Task: estimate the SCAN result for scheelite-type zirconium silicate.
Answer: absorption edge at α = 10 μm⁻¹ 4.920 eV, 589 nm reflectivity 12.24 %, real part of the complex refractive index at 589 nm 2.076, optical constant k at λ = 589 nm 0.000, real part of the complex refractive index at 193 nm 2.618 and optical constant k at λ = 193 nm 0.525
As measured, ZrSiO4 (zircon, I41/amd) has a refractive index of 1.923 (at 589.3 nm, 293 K).

Q: What does DFT (PBEsol) give for orthorhombic indium monoselenide (InSe) (Pnnm, #58) (remark: doubtful: it relaxed to a cell whose proportions differ from the given one's by over 8%)?
A: The absorption edge at α = 10 μm⁻¹ is 1.413 eV, the 589 nm reflectivity is 45.53 %, the real part of the complex refractive index at 589 nm is 4.595, the optical constant k at λ = 589 nm is 1.561, the real part of the complex refractive index at 193 nm is 1.435 and the optical constant k at λ = 193 nm is 2.253.

Task: estimate the DFT-LDA result for monoclinic PbSeS (P2/m, #10) (1 + 1 superlattice).
Answer: absorption edge at α = 10 μm⁻¹ 0.881 eV, 589 nm reflectivity 37.12 %, real part of the complex refractive index at 589 nm 3.560, optical constant k at λ = 589 nm 1.361, real part of the complex refractive index at 193 nm 1.370 and optical constant k at λ = 193 nm 1.784

Task: estimate the revM06 result for CaBiSbO4 (Cm) (1 + 1 superlattice).
Answer: absorption edge at α = 10 μm⁻¹ 5.530 eV, 589 nm reflectivity 12.70 %, real part of the complex refractive index at 589 nm 2.107, optical constant k at λ = 589 nm 0.000, real part of the complex refractive index at 193 nm 3.080 and optical constant k at λ = 193 nm 0.633